Ni₂AuSn₂ in P3m1, under 6 GPa; r²SCAN; change in volume -4.059 %